DFT results

crystal & symmetry & functional & remark & result \\
\hline
stishovite (SiO2) & P42/mnm & derived from AMSET without the carriers' screening of phonons (r2SCAN's bands fitted to HSE06's, with spin-orbit coupling), and from the phonons' Boltzmann equation (r2SCAN) & - & peak n-type ZT at 900 K with the lattice thermal conductivity scaled from 300 K 0.0069 \\
Al$_{3}$ZnSr$_{2}$ & #8 & GGA-PBEsol & - & bulk modulus B 46 GPa \\
VBaTeO$_{6}$ & #163 & r2SCAN meta-GGA & - & bulk modulus B 98 GPa \\
Sc$_{2}$SeS & #160 & r2SCAN meta-GGA & - & rigidity modulus 62 GPa; Young's modulus 154 GPa \\
α-V$_{2}$Cu$_{3}$O$_{8}$ & #2 & r2SCAN+U with independent particles and r2SCAN+U's gap, at long wavelengths & - & IPA birefringence Δn(0) in the static limit 0.273; independent-particle refractive index in the long-wavelength limit 2.34 \\
AlIn$_{3}$N$_{4}$ & #8 & r2SCAN meta-GGA & without LO-TO splitting & highest phonon wavenumber at q = 0 (without LO–TO splitting) 645 cm-1 \\
Er4O4S3 & Amm2 & r2SCAN+rVV10 & - & bulk modulus B 113 GPa \\
Ag$_{2}$BaO$_{2}$ & #141 & a model fitted to full electron-phonon transport (PBEsol, on bands fitted to HSE06's) & - & n-type PF_max (averaged over directions, model fitted to full electron-phonon matrix elements) 3.2 μW/(cm K²) \\